DFT results

Q: What does Boltzmann equation in r2SCAN, with Ga's mass set to 27 give for ordered Ga₀.₅Al₀.₅F₃ (R3̄) (temperature: 300, mass of: Ga, mass: 27.0)?
A: The relative coherence contribution to the lattice thermal conductivity at 300 K (BTE, r2SCAN, one element's mass changed) is 2.92 %, the Γ_4ph/Γ_total of heat-carrying phonons at 300 K (r2SCAN, BTE, mass of one element changed) is 7.4 %, the mean free path Λ50 at which the normalized cumulative κ_lat reaches 0.5 (r²SCAN BTE, one element's mass modified, T = 300 K) is 16.9 nm, the BTE-calculated LTC along the a axis at 300 K using r2SCAN with one element assigned a different mass is 12.96 W/m·K, the κL along b at 300 K (r2SCAN, phonon BTE, modified mass for one element) is 12.96 W/m·K and the lattice thermal conductivity along the c axis at 300 K (BTE, r2SCAN, one element's mass modified) is 18.90 W/m·K.

Q: What does r2SCAN give for MgCo₂O₄ (magnesium cobaltite) (Fd3̄m) (temperature: 300)?
A: The lattice thermal conductivity along the c axis at 300 K (BTE, r2SCAN) is 64.18 W/m·K and the r2SCAN gain in phonon thermal conductivity at 300 K with all elements monoisotopic is 1.2 %.